Relaxed structures from a DFT study of Fe on Mo's site at the 1/2⟨111⟩ 71° mixed dislocation in Mo (Im-3m)

They can include metastable forms and reference structures, such as a clean host or a free molecule. Learned potentials proposed many of the starting structures, and made any amorphous part.

The defect in the dipole's cell (FeMo608, net moment 1.1 μB), relaxed in PBEsol with the first 420 atoms held:
609
Lattice="37.2058 0 -0.4518 1.2365 31.0146 0.4354 0 0 8.1315" pbc="T T T"
Mo 25.064 1.937 -0.149
Mo 32.927 1.933 -0.083
Mo 28.993 4.07 -0.117
Mo 36.82 4.25 -0.085
Mo 21.181 4.267 -0.144
Mo 25.13 6.333 -0.12
Mo 32.86 6.316 -0.112
Mo 17.371 6.608 -0.111
Mo 28.992 8.49 -0.117
Mo 36.648 8.634 -0.127
Mo 21.357 8.67 -0.1
Mo 32.789 10.741 -0.128
Mo 25.204 10.775 -0.101
Mo 21.506 13.174 -0.055
Mo 13.905 9.036 0.001
Mo 17.725 11.089 -0.047
Mo 14.124 13.567 0.037
Mo 17.855 15.637 0.018
Mo 10.41 11.468 0.111
Mo 10.399 15.875 0.106
Mo 6.924 9.01 0.228
Mo 6.688 13.537 0.182
Mo 22.271 30.952 0.219
Mo 3.434 6.584 0.337
Mo 3.089 11.046 0.273
Mo 3.693 2.279 0.429
Mo 7.634 4.643 0.438
Mo 38.205 30.953 0.424
Mo 7.77 0.3 0.521
Mo 15.705 0.194 0.643
Mo 11.747 2.535 0.604
Mo 19.779 2.158 0.719
Mo 15.888 4.507 0.737
Mo 11.963 6.821 0.708
Mo 27.685 1.873 0.775
Mo 35.569 2.031 0.842
Mo 31.592 4.093 0.797
Mo 23.794 4.17 0.767
Mo 27.705 6.286 0.785
Mo 35.445 6.386 0.794
Mo 19.969 6.503 0.786
Mo 31.546 8.502 0.784
Mo 23.896 8.584 0.795
Mo 16.336 8.886 0.841
Mo 27.727 10.72 0.792
Mo 35.31 10.815 0.764
Mo 20.198 10.967 0.831
Mo 23.987 13.062 0.827
Mo 16.582 13.432 0.902
Mo 20.321 15.509 0.894
Mo 5.072 28.987 0.946
Mo 9.275 9.206 1.041
Mo 12.848 11.391 0.952
Mo 9.16 13.642 1.036
Mo 12.898 15.846 0.98
Mo 16.654 17.957 0.961
Mo 9.136 18.08 1.014
Mo 20.443 20.052 0.958
Mo 5.331 20.204 1.024
Mo 12.914 20.298 0.997
Mo 16.745 22.435 0.993
Mo 9.094 22.517 1.004
Mo 20.672 24.516 1.003
Mo 5.196 24.632 0.994
Mo 12.935 24.733 1.003
Mo 16.847 26.849 1.021
Mo 9.049 26.926 0.991
Mo 12.955 29.146 1.013
Mo 5.542 11.198 1.137
Mo 5.418 15.718 1.07
Mo 20.862 28.861 1.069
Mo 24.936 30.825 1.146
Mo 6.079 6.699 1.244
Mo 1.978 8.735 1.219
Mo 1.771 13.242 1.159
Mo 2.253 4.361 1.279
Mo 2.436 0.066 1.365
Mo 6.379 2.417 1.367
Mo 10.411 0.344 1.469
Mo 10.405 4.759 1.465
Mo 18.37 0.067 1.57
Mo 22.428 2.039 1.639
Mo 14.434 2.425 1.569
Mo 30.302 1.872 1.702
Mo 26.396 4.1 1.68
Mo 34.199 4.157 1.712
Mo 18.549 4.379 1.656
Mo 30.28 6.28 1.691
Mo 22.553 6.41 1.687
Mo 14.726 6.717 1.691
Mo 26.442 8.519 1.693
Mo 34.1 8.553 1.686
Mo 18.83 8.77 1.719
Mo 30.258 10.707 1.687
Mo 22.694 10.862 1.719
Mo 15.277 11.234 1.798
Mo 19.039 13.299 1.776
Mo 19.135 17.845 1.843
Mo 11.562 9.219 1.891
Mo 11.65 13.653 1.893
Mo 7.902 15.827 1.942
Mo 15.384 15.757 1.855
Mo 11.649 18.09 1.903
Mo 15.437 20.244 1.889
Mo 7.852 20.278 1.916
Mo 19.283 22.349 1.888
Mo 11.648 22.529 1.905
Mo 7.78 24.703 1.9
Mo 15.511 24.686 1.909
Mo 3.821 26.769 1.873
Mo 19.46 26.752 1.932
Mo 11.648 26.949 1.905
Mo 7.714 29.086 1.871
Mo 15.577 29.082 1.937
Mo 7.973 11.368 1.982
Mo 4.231 13.387 2.03
Mo 0.83 6.478 2.149
Mo 4.482 8.855 2.097
Mo 0.609 10.919 2.105
Mo 1.02 2.149 2.216
Mo 4.919 4.491 2.198
Mo 8.834 6.815 2.218
Mo 5.109 0.192 2.293
Mo 9.07 2.532 2.331
Mo 13.05 0.301 2.416
Mo 17.114 2.289 2.507
Mo 13.177 4.653 2.495
Mo 25.064 1.937 2.562
Mo 32.927 1.933 2.628
Mo 28.993 4.07 2.593
Mo 36.82 4.25 2.625
Mo 21.181 4.267 2.567
Mo 25.13 6.333 2.59
Mo 32.86 6.316 2.599
Mo 17.371 6.608 2.6
Mo 28.992 8.49 2.594
Mo 36.648 8.634 2.584
Mo 21.357 8.67 2.61
Mo 32.789 10.741 2.583
Mo 25.204 10.775 2.61
Mo 13.905 9.036 2.712
Mo 17.725 11.089 2.663
Mo 21.506 13.174 2.656
Mo 14.124 13.567 2.748
Mo 17.855 15.637 2.729
Mo 2.414 28.87 2.735
Mo 10.41 11.467 2.822
Mo 10.399 15.875 2.816
Mo 6.629 18.014 2.839
Mo 14.158 18.044 2.789
Mo 17.947 20.157 2.78
Mo 10.383 20.311 2.812
Mo 6.541 22.465 2.813
Mo 14.199 22.5 2.805
Mo 18.088 24.609 2.811
Mo 10.36 24.739 2.807
Mo 6.441 26.862 2.786
Mo 14.244 26.919 2.819
Mo 10.339 29.147 2.796
Mo 6.924 9.01 2.939
Mo 6.688 13.537 2.893
Mo 18.212 28.98 2.86
Mo 22.271 30.952 2.93
Mo 3.434 6.584 3.047
Mo 3.089 11.046 2.983
Mo 3.693 2.279 3.139
Mo 7.634 4.643 3.148
Mo 38.205 30.953 3.135
Mo 7.77 0.3 3.232
Mo 11.747 2.535 3.315
Mo 15.705 0.194 3.353
Mo 19.779 2.158 3.43
Mo 15.888 4.507 3.448
Mo 11.963 6.821 3.419
Mo 27.685 1.873 3.485
Mo 31.592 4.093 3.508
Mo 23.794 4.17 3.477
Mo 27.705 6.286 3.495
Mo 35.445 6.386 3.505
Mo 19.969 6.503 3.497
Mo 31.546 8.502 3.495
Mo 23.896 8.584 3.505
Mo 27.727 10.72 3.502
Mo 35.31 10.815 3.475
Mo 20.198 10.967 3.542
Mo 23.987 13.062 3.537
Mo 35.569 2.031 3.553
Mo 16.336 8.886 3.552
Mo 16.582 13.432 3.612
Mo 20.321 15.509 3.605
Mo 12.848 11.391 3.662
Mo 9.16 13.642 3.746
Mo 12.898 15.846 3.691
Mo 16.654 17.957 3.672
Mo 9.136 18.08 3.725
Mo 20.443 20.052 3.668
Mo 5.331 20.204 3.735
Mo 12.914 20.298 3.707
Mo 16.745 22.435 3.704
Mo 9.094 22.517 3.714
Mo 20.672 24.516 3.713
Mo 5.196 24.632 3.704
Mo 12.935 24.733 3.714
Mo 16.847 26.849 3.732
Mo 9.049 26.926 3.701
Mo 5.072 28.987 3.657
Mo 12.955 29.146 3.724
Mo 9.274 9.205 3.752
Mo 5.542 11.198 3.848
Mo 5.418 15.718 3.78
Mo 20.862 28.861 3.78
Mo 1.978 8.735 3.929
Mo 1.771 13.242 3.869
Mo 24.936 30.825 3.857
Mo 2.253 4.361 3.99
Mo 6.079 6.699 3.954
Mo 2.436 0.066 4.075
Mo 6.379 2.417 4.078
Mo 10.411 0.344 4.179
Mo 10.405 4.759 4.176
Mo 18.37 0.067 4.28
Mo 22.428 2.039 4.349
Mo 14.434 2.425 4.279
Mo 30.302 1.872 4.413
Mo 26.396 4.1 4.39
Mo 34.199 4.157 4.423
Mo 18.549 4.379 4.367
Mo 30.28 6.28 4.402
Mo 22.553 6.41 4.398
Mo 14.726 6.717 4.402
Mo 26.442 8.519 4.404
Mo 34.1 8.553 4.396
Mo 18.83 8.77 4.429
Mo 30.258 10.707 4.397
Mo 22.694 10.862 4.429
Mo 15.277 11.234 4.509
Mo 19.039 13.299 4.487
Mo 11.562 9.219 4.602
Mo 11.65 13.653 4.603
Mo 15.384 15.757 4.565
Mo 19.135 17.845 4.553
Mo 11.649 18.09 4.613
Mo 15.437 20.244 4.6
Mo 7.852 20.278 4.627
Mo 19.283 22.349 4.599
Mo 11.648 22.529 4.616
Mo 7.78 24.703 4.61
Mo 15.511 24.686 4.619
Mo 3.821 26.769 4.584
Mo 19.46 26.752 4.642
Mo 11.648 26.949 4.616
Mo 7.714 29.086 4.581
Mo 15.577 29.082 4.647
Mo 7.973 11.368 4.693
Mo 4.231 13.387 4.741
Mo 7.902 15.827 4.653
Mo 4.482 8.855 4.808
Mo 0.609 10.919 4.816
Mo 1.02 2.149 4.926
Mo 4.919 4.491 4.909
Mo 0.83 6.478 4.86
Mo 8.834 6.815 4.928
Mo 5.109 0.192 5.004
Mo 9.07 2.532 5.041
Mo 13.05 0.301 5.126
Mo 17.114 2.289 5.218
Mo 13.177 4.653 5.205
Mo 25.064 1.937 5.272
Mo 32.927 1.933 5.338
Mo 28.993 4.07 5.304
Mo 36.82 4.25 5.336
Mo 21.181 4.267 5.277
Mo 25.13 6.333 5.301
Mo 32.86 6.316 5.309
Mo 17.371 6.608 5.31
Mo 28.992 8.49 5.304
Mo 36.648 8.634 5.294
Mo 21.357 8.67 5.321
Mo 32.788 10.741 5.293
Mo 25.204 10.775 5.32
Mo 13.905 9.036 5.422
Mo 17.725 11.089 5.374
Mo 21.506 13.174 5.366
Mo 17.855 15.637 5.439
Mo 2.414 28.87 5.445
Mo 10.41 11.467 5.532
Mo 14.124 13.567 5.459
Mo 10.399 15.875 5.527
Mo 14.158 18.044 5.5
Mo 17.947 20.157 5.49
Mo 10.383 20.311 5.522
Mo 6.541 22.465 5.524
Mo 14.199 22.5 5.516
Mo 18.088 24.609 5.522
Mo 10.36 24.739 5.518
Mo 6.441 26.862 5.497
Mo 14.244 26.919 5.529
Mo 10.339 29.147 5.507
Mo 6.924 9.01 5.649
Mo 6.688 13.537 5.603
Mo 6.629 18.014 5.55
Mo 18.212 28.98 5.57
Mo 22.271 30.952 5.64
Mo 3.089 11.046 5.694
Mo 3.693 2.279 5.85
Mo 3.434 6.584 5.758
Mo 38.205 30.953 5.845
Mo 7.77 0.3 5.942
Mo 7.634 4.642 5.859
Mo 11.747 2.535 6.025
Mo 15.705 0.194 6.064
Mo 19.779 2.158 6.14
Mo 11.963 6.821 6.129
Mo 27.685 1.873 6.196
Mo 31.592 4.093 6.218
Mo 23.794 4.17 6.188
Mo 15.888 4.507 6.158
Mo 27.705 6.286 6.206
Mo 35.445 6.386 6.215
Mo 19.969 6.503 6.207
Mo 31.546 8.502 6.205
Mo 23.896 8.584 6.216
Mo 27.727 10.72 6.213
Mo 35.31 10.815 6.185
Mo 23.987 13.062 6.248
Mo 35.569 2.031 6.263
Mo 16.336 8.886 6.262
Mo 20.198 10.967 6.252
Mo 16.582 13.432 6.323
Mo 20.321 15.509 6.315
Mo 12.848 11.39 6.373
Mo 12.898 15.846 6.401
Mo 16.654 17.957 6.382
Mo 9.136 18.08 6.435
Mo 20.443 20.052 6.379
Mo 5.331 20.204 6.445
Mo 12.914 20.298 6.418
Mo 16.745 22.435 6.415
Mo 9.094 22.517 6.425
Mo 20.672 24.516 6.424
Mo 5.196 24.632 6.415
Mo 12.935 24.733 6.424
Mo 16.847 26.849 6.442
Mo 9.049 26.926 6.412
Mo 5.072 28.987 6.367
Mo 12.955 29.146 6.434
Mo 9.274 9.206 6.463
Mo 9.16 13.642 6.457
Mo 5.418 15.718 6.491
Mo 20.862 28.861 6.49
Mo 1.978 8.735 6.64
Mo 5.542 11.198 6.558
Mo 1.771 13.242 6.58
Mo 24.936 30.826 6.567
Mo 2.253 4.361 6.7
Mo 6.079 6.699 6.665
Mo 2.436 0.066 6.786
Mo 6.379 2.417 6.789
Mo 10.411 0.344 6.89
Mo 10.405 4.758 6.887
Mo 18.37 0.067 6.991
Mo 14.434 2.425 6.99
Mo 30.302 1.872 7.124
Mo 22.428 2.039 7.06
Mo 26.396 4.1 7.101
Mo 34.199 4.157 7.134
Mo 18.549 4.379 7.078
Mo 30.28 6.28 7.113
Mo 22.553 6.41 7.109
Mo 14.726 6.717 7.113
Mo 26.442 8.519 7.115
Mo 34.1 8.553 7.107
Mo 18.83 8.77 7.14
Mo 30.258 10.707 7.108
Mo 22.694 10.862 7.14
Mo 15.277 11.234 7.22
Mo 19.039 13.299 7.198
Mo 11.562 9.219 7.313
Mo 11.65 13.653 7.314
Mo 15.384 15.757 7.276
Mo 19.135 17.845 7.264
Mo 11.649 18.09 7.324
Mo 15.437 20.244 7.311
Mo 7.852 20.278 7.338
Mo 19.283 22.349 7.31
Mo 11.648 22.529 7.327
Mo 7.78 24.703 7.321
Mo 15.511 24.686 7.33
Mo 3.821 26.769 7.295
Mo 11.648 26.949 7.327
Mo 7.714 29.086 7.292
Mo 7.973 11.368 7.404
Mo 7.902 15.827 7.364
Mo 19.46 26.752 7.353
Mo 15.577 29.082 7.358
Mo 4.482 8.855 7.519
Mo 0.609 10.919 7.527
Mo 4.231 13.387 7.452
Mo 1.02 2.149 7.637
Mo 4.919 4.491 7.62
Mo 0.83 6.478 7.571
Mo 8.834 6.815 7.639
Mo 5.109 0.192 7.715
Mo 13.05 0.301 7.837
Mo 9.07 2.532 7.752
Mo 17.114 2.289 7.929
Mo 13.177 4.653 7.916
Mo 14.158 18.044 8.211
Mo 17.947 20.157 8.201
Mo 10.383 20.311 8.233
Mo 6.541 22.465 8.235
Mo 14.199 22.5 8.227
Mo 18.088 24.609 8.233
Mo 10.36 24.739 8.229
Mo 6.441 26.862 8.208
Mo 14.244 26.919 8.24
Mo 2.414 28.87 8.156
Mo 10.339 29.147 8.218
Mo 6.629 18.014 8.261
Mo 18.212 28.98 8.281
Mo 36.503 13.11 -0.169
Mo 32.738 15.191 -0.15
Mo 28.99 12.933 -0.113
Mo 25.261 15.273 -0.063
Mo 28.998 17.379 -0.094
Mo 21.608 17.725 0.013
Mo 25.389 19.807 -0.002
Mo 21.82 22.249 0.07
Mo 25.901 24.306 0.089
Mo 22.09 26.64 0.132
Mo 2.95 15.581 0.201
Mo 26.202 28.6 0.214
Mo 30.207 26.246 0.304
Mo 30.231 30.672 0.315
Mo 34.246 28.583 0.412
Mo 34.524 24.299 0.545
Mo 35.224 15.297 0.723
Mo 35.098 19.819 0.661
Mo 31.503 12.94 0.776
Mo 27.744 15.182 0.812
Mo 31.485 17.379 0.76
Mo 27.827 19.663 0.845
Fe 31.439 21.635 0.766
Mo 24.07 17.599 0.891
Mo 24.328 22.139 0.95
Mo 1.452 22.286 1.026
Mo 24.745 26.517 1.047
Mo 1.173 26.655 0.961
Mo 1.665 17.777 1.085
Mo 28.606 24.212 1.054
Mo 28.89 28.482 1.175
Mo 32.962 26.328 1.325
Mo 32.869 30.71 1.262
Mo 36.938 28.732 1.357
Mo 37.551 19.974 1.521
Mo 37.193 24.432 1.454
Mo 37.692 15.437 1.59
Mo 33.956 17.476 1.612
Mo 33.672 22.02 1.561
Mo 26.483 12.98 1.712
Mo 34.011 13.004 1.661
Mo 30.241 15.148 1.687
Mo 30.25 19.565 1.689
Mo 22.789 15.387 1.773
Mo 26.529 17.472 1.757
Mo 22.928 19.936 1.839
Mo 26.783 22.003 1.794
Mo 3.989 22.385 1.917
Mo 23.268 24.41 1.899
Mo 4.138 17.909 1.96
Mo 27.443 26.379 1.996
Mo 23.524 28.733 1.991
Mo 27.591 30.719 2.08
Mo 31.701 24.098 2.2
Mo 31.561 28.471 2.154
Mo 35.526 30.818 2.202
Mo 35.699 26.512 2.295
Mo 36.143 22.162 2.408
Mo 36.503 13.11 2.542
Mo 36.412 17.63 2.474
Mo 32.678 19.646 2.511
Mo 28.99 12.933 2.599
Mo 32.738 15.192 2.561
Mo 25.26 15.271 2.648
Mo 28.995 17.371 2.618
Mo 29.159 21.827 2.575
Mo 21.608 17.725 2.724
Mo 25.387 19.802 2.707
Mo 2.825 20.102 2.848
Mo 21.818 22.249 2.782
Mo 25.903 24.307 2.805
Mo 2.599 24.542 2.805
Mo 22.09 26.64 2.842
Mo 2.951 15.581 2.912
Mo 26.204 28.598 2.927
Mo 30.213 26.248 3.008
Mo 30.231 30.671 3.025
Mo 34.244 28.58 3.121
Mo 34.531 24.308 3.253
Mo 35.224 15.297 3.433
Mo 35.101 19.818 3.366
Mo 31.41 21.783 3.447
Mo 31.504 12.939 3.486
Mo 27.744 15.184 3.523
Mo 31.482 17.377 3.471
Mo 24.071 17.599 3.602
Mo 27.818 19.651 3.555
Mo 24.324 22.139 3.663
Mo 1.447 22.285 3.735
Mo 1.173 26.654 3.671
Mo 1.665 17.777 3.795
Mo 28.65 24.192 3.761
Mo 24.744 26.516 3.76
Mo 28.891 28.483 3.887
Mo 32.965 26.337 4.03
Mo 32.868 30.711 3.972
Mo 36.939 28.732 4.067
Mo 37.551 19.974 4.231
Mo 37.192 24.432 4.165
Mo 37.692 15.437 4.301
Mo 33.954 17.48 4.322
Mo 33.721 21.987 4.295
Mo 26.483 12.98 4.423
Mo 34.01 13.005 4.372
Mo 30.241 15.148 4.4
Mo 30.251 19.565 4.401
Mo 22.789 15.387 4.483
Mo 26.529 17.471 4.471
Mo 26.778 22.003 4.503
Mo 22.929 19.937 4.551
Mo 3.991 22.385 4.627
Mo 23.268 24.41 4.611
Mo 4.138 17.909 4.67
Mo 27.454 26.37 4.704
Mo 23.524 28.733 4.701
Mo 27.591 30.719 4.791
Mo 31.754 24.183 4.946
Mo 31.563 28.474 4.867
Mo 35.526 30.818 4.913
Mo 35.7 26.513 5.007
Mo 36.148 22.159 5.126
Mo 36.412 17.628 5.184
Mo 32.677 19.642 5.238
Mo 28.991 12.934 5.308
Mo 36.503 13.109 5.252
Mo 32.74 15.19 5.27
Mo 28.998 17.383 5.33
Mo 29.131 21.811 5.312
Mo 25.26 15.271 5.359
Mo 21.608 17.725 5.435
Mo 25.388 19.807 5.42
Mo 21.818 22.249 5.492
Mo 25.908 24.304 5.516
Mo 2.599 24.541 5.515
Mo 2.951 15.581 5.622
Mo 2.824 20.102 5.558
Mo 22.09 26.64 5.552
Mo 26.203 28.599 5.636
Mo 30.219 26.252 5.726
Mo 30.232 30.671 5.736
Mo 34.244 28.58 5.832
Mo 34.53 24.303 5.967
Mo 35.222 15.3 6.144
Mo 35.104 19.81 6.081
Mo 31.503 12.94 6.197
Mo 27.744 15.184 6.234
Mo 31.483 17.381 6.184
Mo 31.395 21.819 6.218
Mo 24.07 17.6 6.312
Mo 27.823 19.666 6.279
Mo 24.338 22.141 6.376
Mo 1.452 22.286 6.446
Mo 1.173 26.654 6.382
Mo 1.665 17.777 6.506
Mo 28.662 24.196 6.466
Mo 24.747 26.517 6.468
Mo 28.889 28.484 6.595
Mo 32.87 30.711 6.683
Mo 32.976 26.341 6.756
Mo 36.938 28.732 6.778
Mo 37.551 19.973 6.943
Mo 37.191 24.433 6.876
Mo 37.692 15.435 7.011
Mo 33.959 17.471 7.033
Mo 33.704 21.984 7.03
Mo 26.482 12.979 7.133
Mo 34.011 13.003 7.083
Mo 30.241 15.15 7.108
Mo 30.252 19.573 7.126
Mo 22.789 15.387 7.194
Mo 26.528 17.472 7.18
Mo 26.814 22.011 7.231
Mo 22.93 19.939 7.26
Mo 3.991 22.385 7.338
Mo 23.268 24.41 7.32
Mo 4.138 17.909 7.381
Mo 27.451 26.376 7.41
Mo 23.524 28.733 7.411
Mo 27.592 30.718 7.501
Mo 31.563 28.47 7.578
Mo 35.526 30.818 7.623
Mo 31.674 24.121 7.69
Mo 35.701 26.512 7.718
Mo 36.152 22.159 7.834
Mo 36.413 17.63 7.896
Mo 32.678 19.651 7.946
Mo 29.227 21.888 8.076
Mo 2.599 24.542 8.225
Mo 2.825 20.102 8.269
